Compound & Symmetry & Theory & Formation energy per atom [eV atom⁻¹] \\
\hline
Ca3Y3MgSe8 & R-3m & r2SCAN+rVV10 & -2.12 \\
Pb$_2$InI$_5$ & I4/mcm, no. 140 & r2SCAN+rVV10 & -0.66 \\
Na$_2$CdSi$_2$O$_6$ & Pmn2$_1$, no. 31 & DFT-r2SCAN & -2.47 \\
Ca$_2$PaPuAs$_4$ & P2/m, no. 10 & r2SCAN+rVV10 & -1.41 \\
Ba$_{12}$Pt$_5$As & C2/m, no. 12 & r2SCAN+rVV10 & -0.71 \\
Ca$_2$NbN$_3$ & Cmc2$_1$, no. 36 & DFT-r2SCAN & -1.41 \\
C$_8$H$_{11}$N$_4$NaO$_8$ & P-1, no. 2 & r2SCAN+rVV10 & -0.76 \\
NaFeNbS$_3$ & P2$_1$/m, no. 11 & DFT-r2SCAN & -1.12 \\
YScMg$_2$ & Fm-3m, no. 225 & DFT-r2SCAN & -0.07 \\
Zr$_3$Co$_4$Ge$_2$Si$_2$ & Immm, no. 71 & DFT-r2SCAN & -0.72 \\
Ti$_2$WAu & P4/mmm, no. 123 & DFT-r2SCAN & -0.29 \\
Sc$_2$MnAuC & P4/mmm, no. 123 & DFT-r2SCAN & -0.69 \\
SrAgAu$_2$Zn & I-4m2, no. 119 & DFT-r2SCAN & -0.46 \\
Na$_{14}$Cd$_2$O$_9$ & P-3, no. 147 & DFT-r2SCAN & -1.36 \\
Sr2ScPaS6 & P21/c & r2SCAN+rVV10 & -2.21 \\
Na$_2$PrErTe$_4$ & P2/m, no. 10 & r2SCAN+rVV10 & -1.56 \\
Y$_3$Ni$_4$Zn$_2$ & C2/m, no. 12 & DFT-r2SCAN & -0.41 \\
Cs$_2$LiHfSb$_2$ & Ibam, no. 72 & r2SCAN+rVV10 & -0.64 \\
Ti4NbIr5 & P4/mmm & DFT-r2SCAN & -0.88 \\
WCrSi$_4$ & P4/mmm, no. 123 & DFT-r2SCAN & -0.27 \\
CrI$_2$F$_2$ & Cmmm, no. 65 & r2SCAN+U+rVV10 & -1.65 \\
La2AlSi & Amm2 & DFT-r2SCAN & -0.67 \\
C$_{13}$H$_{16}$N$_2$O$_6$ & P-1, no. 2 & r2SCAN+rVV10 & -0.27 \\
C$_{15}$H$_{13}$Cl$_2$N$_3$O$_5$Pt & P-1, no. 2 & r2SCAN+rVV10 & -0.15 \\
Mg$_6$CrN$_5$ & P6$_3$/mcm, no. 193 & DFT-r2SCAN & -0.79 \\
La8CuSi2 & C2/m & DFT-r2SCAN & -0.32 \\
Ti6BN3 & P21/m & DFT-r2SCAN & -1.36 \\
Ba3RhAg & P21/m & DFT-r2SCAN & -0.21 \\
SrYNiO$_4$ & I4mm, no. 107 & r2SCAN+U & -2.65 \\
Zr$_5$Si$_3$B & P6$_3$/mcm, no. 193 & DFT-r2SCAN & -0.87 \\
Nb$_3$WSe$_8$ & Cm, no. 8 & r2SCAN+rVV10 & -0.90 \\
ScIn(PO$_4$)$_2$ & I-4m2, no. 119 & DFT-r2SCAN & -2.69 \\